DFT results

According to HSE06 on r2SCAN+rVV10 geometries, Be-doped rock-salt MgO (6 Be replacing Mg in 16 formula units) (relaxed to zero stress, lowest-energy configuration sampled, SG P1) (remark: not checked against measurements; the rock-salt cell is probably only metastable; the rock-salt cell is far from its ideal form) has a calculated band gap of 5.61 eV.
According to RPBE on rescaled rev-vdW-DF2 geometries, Al in place of one Si atom in the top plane of the Ni/Si-terminated NiSi(111) surface (axes b < a < c) (remark: the same calculation in rev-vdW-DF2 missed its lab check on pure metals) has a substitution energy (Al taken from solid Al, Si returned to solid Si) of -0.09 eV and a segregation energy (from the like site 4.9 Å deep, negative if this site is favored) of 0.01 eV.
According to rev-vdW-DF2, the band of the twist of CH2 bonded to C and N (3 modes per cell) at the reacting site after the step N-H* + Hf(NEtMe)4 → N-Hf(NEtMe)3* + HNEtMe on β-Si₃N₄(0001) with 6.0 NH₂/nm² and 6.0 NH/nm² (in-plane cell area of 1.5 nm²) (remark: such values missed their lab check in r2SCAN+rVV10; the product may have lower forms) has a harmonic wavenumber (intensity-weighted mean) of 1277 cm-1.
According to HSE06 on r2SCAN geometries, an O atom (bonded to 2 In and 2 Zn; 3.16 Å from the defect) at an O vacancy (charge 0; the missing O was bonded to 2 Ga and 1 Zn; nearest metals Ga at 1.4 Å, Ga at 1.6 Å, Zn at 2.2 Å, Ga at 3.3 Å and In at 3.3 Å) in amorphous InGaZnO4 of low density (5.24 g/cm³) (remark: such values missed their lab check; a learned potential made the glass) has a quadrupole coupling C_Q of ¹⁷O of -1.67 MHz.